Calculated properties

Q: What does r²SCAN + spin-orbit coupling + Boltzmann transport with a constant relaxation time give for Nb₂CP MAX phase (r2SCAN lattice parameters and atomic positions) (remark: the same calculation in r2SCAN missed its lab check on Hall coefficients for a constant mean free path)?
A: The initial slope dρ_H/dB of the ordinary Hall resistivity for B ∥ a at 295 K (negative if electron-like) is -3.14 ×10⁻¹⁰ m³/C, the 295 K low-field ordinary Hall coefficient (B along c, electrons negative, holes positive) is -1.40 ×10⁻¹⁰ m³/C and the low-field ordinary Hall constant at 295 K, averaged over field directions (positive if hole-like) is -2.56 ×10⁻¹⁰ m³/C.

Task: estimate the HSE06 + Boltzmann transport with a constant relaxation time result for polarite (PdBi) (r²SCAN geometry, b < a < c setting) (remark: the same calculation in r2SCAN missed its lab check on Hall coefficients for a constant mean free path).
Answer: initial slope dρ_H/dB of the ordinary Hall resistivity for B ∥ a at 295 K (negative if electron-like) 0.733 ×10⁻¹⁰ m³/C, ordinary Hall coefficient R_0 at 295 K in a weak field parallel to b (negative for electron-like carriers) 1.19 ×10⁻¹⁰ m³/C, 295 K low-field ordinary Hall coefficient (B along c, electrons negative, holes positive) 2.70 ×10⁻¹⁰ m³/C and low-field ordinary Hall constant at 295 K, averaged over field directions (positive if hole-like) 1.54 ×10⁻¹⁰ m³/C

Q: What does PBEsol + Boltzmann transport with a constant mean free path give for La5Pb3P (space group P63/mcm) (r2SCAN structure) (remark: the same calculation in r2SCAN missed its lab check; its Fermi surface is small, so slight doping could change this greatly; the mean Hall coefficient's sign depends on the scattering that is assumed)?
A: The initial slope dρ_H/dB of the ordinary Hall resistivity for B ∥ a at 295 K (negative if electron-like) is -4.92 ×10⁻¹⁰ m³/C, the 295 K low-field ordinary Hall coefficient (B along c, electrons negative, holes positive) is -223 ×10⁻¹⁰ m³/C and the low-field ordinary Hall constant at 295 K, averaged over field directions (positive if hole-like) is -77.5 ×10⁻¹⁰ m³/C.

Q: What does r²SCAN + Boltzmann transport with a constant mean free path give for Sc₉Ni₅Ge₈ (space group Immm, #71) (relaxed using the r2SCAN functional, a the shortest axis and c the longest) (remark: this method missed its lab check; a component's sign depends on the scattering that is assumed; may not be converged; so anisotropic that a polycrystal's value can lie far from the mean)?
A: The initial slope dρ_H/dB of the ordinary Hall resistivity for B ∥ a at 295 K (negative if electron-like) is 6.57 ×10⁻¹⁰ m³/C, the ordinary Hall coefficient R_0 at 295 K in a weak field parallel to b (negative for electron-like carriers) is -1.26 ×10⁻¹⁰ m³/C, the 295 K low-field ordinary Hall coefficient (B along c, electrons negative, holes positive) is 1.10 ×10⁻¹⁰ m³/C and the low-field ordinary Hall constant at 295 K, averaged over field directions (positive if hole-like) is 2.14 ×10⁻¹⁰ m³/C.

Q: What does LAK + Boltzmann transport with a constant relaxation time give for Li₂AgSn (space group F4̄3m, #216) (r2SCAN lattice parameters and atomic positions) (remark: the same calculation in r2SCAN missed its lab check on Hall coefficients for a constant mean free path)?
A: The initial slope dρ_H/dB of the ordinary Hall resistivity at 295 K (negative if electron-like) is 2.11 ×10⁻¹⁰ m³/C.

Task: estimate the PBEsol + Boltzmann transport with a constant mean free path result for B2 CaCd (space group Pm3̄m, #221) (r2SCAN lattice parameters and atomic positions) (remark: the same calculation in r2SCAN missed its lab check).
Answer: initial slope dρ_H/dB of the ordinary Hall resistivity at 295 K (negative if electron-like) 0.557 ×10⁻¹⁰ m³/C

Task: estimate the PBEsol + Boltzmann transport with a constant mean free path result for Li2AuTl (space group F-43m) (r2SCAN structure) (remark: the same calculation in r2SCAN missed its lab check; the lattice has imaginary phonons at 295 K in one or more functionals).
Answer: initial slope dρ_H/dB of the ordinary Hall resistivity at 295 K (negative if electron-like) 0.597 ×10⁻¹⁰ m³/C

Task: estimate the PBEsol + Boltzmann transport with a constant relaxation time result for CaNiGeH (space group P4/nmm, #129) (r2SCAN lattice parameters and atomic positions) (remark: the same calculation in r2SCAN missed its lab check on Hall coefficients for a constant mean free path; so anisotropic that a polycrystal's value can lie far from the mean).
Answer: initial slope dρ_H/dB of the ordinary Hall resistivity for B ∥ a at 295 K (negative if electron-like) 2.15 ×10⁻¹⁰ m³/C, 295 K low-field ordinary Hall coefficient (B along c, electrons negative, holes positive) -0.869 ×10⁻¹⁰ m³/C and low-field ordinary Hall constant at 295 K, averaged over field directions (positive if hole-like) 1.15 ×10⁻¹⁰ m³/C

Task: estimate the PBEsol + Boltzmann transport with a constant mean free path result for LiBaGe₂ (space group Pnma, #62) (r²SCAN geometry, b < a < c setting) (remark: the same calculation in r2SCAN missed its lab check; the mean Hall coefficient's sign depends on the scattering that is assumed; so anisotropic that a polycrystal's value can lie far from the mean).
Answer: initial slope dρ_H/dB of the ordinary Hall resistivity for B ∥ a at 295 K (negative if electron-like) -5.32 ×10⁻¹⁰ m³/C, ordinary Hall coefficient R_0 at 295 K in a weak field parallel to b (negative for electron-like carriers) -16.3 ×10⁻¹⁰ m³/C, 295 K low-field ordinary Hall coefficient (B along c, electrons negative, holes positive) -0.658 ×10⁻¹⁰ m³/C and low-field ordinary Hall constant at 295 K, averaged over field directions (positive if hole-like) -7.43 ×10⁻¹⁰ m³/C

Task: estimate the r²SCAN + Boltzmann transport with electron-phonon scattering result for Pt₅AgSi (space group P4/mmm, #123) (remark: this method missed its lab check on Hall coefficients for a constant mean free path).
Answer: initial slope dρ_H/dB of the ordinary Hall resistivity for B ∥ a at 295 K (negative if electron-like) -0.759 ×10⁻¹⁰ m³/C, 295 K low-field ordinary Hall coefficient (B along c, electrons negative, holes positive) -2.58 ×10⁻¹⁰ m³/C, low-field ordinary Hall constant at 295 K, averaged over field directions (positive if hole-like) -1.37 ×10⁻¹⁰ m³/C and phonon-limited Hall mobility at 295 K from direction-averaged transport coefficients 10 cm² V⁻¹ s⁻¹

Q: What does r²SCAN + Boltzmann transport with a constant mean free path give for LuNiGa₄ (space group Cmcm, #63) (r2SCAN cell and atomic positions, with b > c > a) (remark: this method missed its lab check; so anisotropic that a polycrystal's value can lie far from the mean)?
A: The initial slope dρ_H/dB of the ordinary Hall resistivity for B ∥ a at 295 K (negative if electron-like) is 1.39 ×10⁻¹⁰ m³/C, the ordinary Hall coefficient R_0 at 295 K in a weak field parallel to b (negative for electron-like carriers) is 3.18 ×10⁻¹⁰ m³/C, the 295 K low-field ordinary Hall coefficient (B along c, electrons negative, holes positive) is 2.51 ×10⁻¹⁰ m³/C and the low-field ordinary Hall constant at 295 K, averaged over field directions (positive if hole-like) is 2.36 ×10⁻¹⁰ m³/C.

Task: estimate the PBEsol + Boltzmann transport with a constant mean free path result for 9R metallic lithium (space group R3̄m, #166) (r2SCAN lattice parameters and atomic positions) (remark: the same calculation in r2SCAN missed its lab check).
Answer: initial slope dρ_H/dB of the ordinary Hall resistivity for B ∥ a at 295 K (negative if electron-like) -1.13 ×10⁻¹⁰ m³/C, 295 K low-field ordinary Hall coefficient (B along c, electrons negative, holes positive) -0.808 ×10⁻¹⁰ m³/C and low-field ordinary Hall constant at 295 K, averaged over field directions (positive if hole-like) -1.02 ×10⁻¹⁰ m³/C

Task: estimate the r²SCAN + Boltzmann transport with a constant mean free path result for SrPt2As2 (space group P4/nmm) (r2SCAN structure) (remark: this method missed its lab check; so anisotropic that a polycrystal's value can lie far from the mean).
Answer: initial slope dρ_H/dB of the ordinary Hall resistivity for B ∥ a at 295 K (negative if electron-like) 4.28 ×10⁻¹⁰ m³/C, 295 K low-field ordinary Hall coefficient (B along c, electrons negative, holes positive) -1.78 ×10⁻¹⁰ m³/C and low-field ordinary Hall constant at 295 K, averaged over field directions (positive if hole-like) 2.26 ×10⁻¹⁰ m³/C

Q: What does r²SCAN + spin-orbit coupling + Boltzmann transport with a constant relaxation time give for ZrNi₂Al₅ (space group I4/mmm, #139) (r2SCAN lattice parameters and atomic positions) (remark: the same calculation in r2SCAN missed its lab check on Hall coefficients for a constant mean free path; so anisotropic that a polycrystal's value can lie far from the mean)?
A: The initial slope dρ_H/dB of the ordinary Hall resistivity for B ∥ a at 295 K (negative if electron-like) is 1.79 ×10⁻¹⁰ m³/C, the 295 K low-field ordinary Hall coefficient (B along c, electrons negative, holes positive) is -0.080 ×10⁻¹⁰ m³/C and the low-field ordinary Hall constant at 295 K, averaged over field directions (positive if hole-like) is 1.17 ×10⁻¹⁰ m³/C.

Q: What does PBEsol + Boltzmann transport with a constant mean free path give for skutterudite SrRu₄Sb₁₂ (r2SCAN lattice parameters and atomic positions) (remark: the same calculation in r2SCAN missed its lab check; may not be converged)?
A: The initial slope dρ_H/dB of the ordinary Hall resistivity at 295 K (negative if electron-like) is 11.4 ×10⁻¹⁰ m³/C.

Task: estimate the HSE06 + Boltzmann transport with a constant mean free path result for Y2MgCu2 (space group P4/mbm) (r2SCAN structure) (remark: the same calculation in r2SCAN missed its lab check; the mean Hall coefficient's sign depends on the scattering that is assumed).
Answer: initial slope dρ_H/dB of the ordinary Hall resistivity for B ∥ a at 295 K (negative if electron-like) -0.757 ×10⁻¹⁰ m³/C, 295 K low-field ordinary Hall coefficient (B along c, electrons negative, holes positive) 0.681 ×10⁻¹⁰ m³/C and low-field ordinary Hall constant at 295 K, averaged over field directions (positive if hole-like) -0.278 ×10⁻¹⁰ m³/C